Simulation summary

r2SCAN run on Pd₁₄RhSn in Amm2 finished: principal EFG component V_zz at the Rh site = 3.76 ×10²¹ V/m², rhodium electric field gradient (EFG) asymmetry parameter = 0.59, principal EFG component V_zz at the Sn site = -2.51 ×10²¹ V/m², tin electric field gradient (EFG) asymmetry parameter = 0.70
r²SCAN+rVV10 run on Cl₈H₂NaSb in C2/m finished: principal EFG component V_zz at the Na site = -0.44 ×10²¹ V/m², sodium electric field gradient (EFG) asymmetry parameter = 0.05, magnitude of C_Q(Na) = 1.12 MHz, highest-frequency Na NQR line = 0.559 MHz, principal EFG component V_zz at the Sb site = -4.01 ×10²¹ V/m², antimony electric field gradient (EFG) asymmetry parameter = 0.04
r²SCAN+rVV10 run on C₁₄H₁₄Br₂O₂Se in P1̄ finished: principal EFG component V_zz at the Se site = -33.7 ×10²¹ V/m², selenium electric field gradient (EFG) asymmetry parameter = 0.77
r2SCAN run on AgSrZn in C2/m finished: principal EFG component V_zz at the Zn site = 2.28 ×10²¹ V/m², zinc electric field gradient (EFG) asymmetry parameter = 0.07, magnitude of C_Q(Zn) = 6.71 MHz, highest-frequency Zn NQR line = 2.01 MHz
r2SCAN run on Hf2PdGa2 in P4/mbm finished: principal EFG component V_zz at the Hf site = -15.8 ×10²¹ V/m², hafnium electric field gradient (EFG) asymmetry parameter = 0.11, magnitude of C_Q(Hf) = 1289 MHz, highest-frequency Hf NQR line = 276 MHz, principal EFG component V_zz at the Pd site = -3.49 ×10²¹ V/m², palladium electric field gradient (EFG) asymmetry parameter = 0.00
r²SCAN+U run on Sr3FeTc2O9 in P-3m1 finished: principal EFG component V_zz at the Fe site = 0.04 ×10²¹ V/m², principal EFG component V_zz at the Tc site = -0.30 ×10²¹ V/m², technetium electric field gradient (EFG) asymmetry parameter = 0.00, magnitude of C_Q(Tc) = 0.921 MHz, highest-frequency Tc NQR line = 0.154 MHz
r2SCAN run on Mg3CoRh2Sn3 in P-62m finished: principal EFG component V_zz at the Mg site = -0.93 ×10²¹ V/m², magnesium electric field gradient (EFG) asymmetry parameter = 0.39, magnitude of C_Q(Mg) = 4.46 MHz, highest-frequency Mg NQR line = 1.30 MHz, principal EFG component V_zz at the Co site = 8.72 ×10²¹ V/m², cobalt electric field gradient (EFG) asymmetry parameter = 0.00
r2SCAN run on Pb3Nb4O13 in R3m finished: principal EFG component V_zz at the Pb site = -52.3 ×10²¹ V/m², lead electric field gradient (EFG) asymmetry parameter = 0.30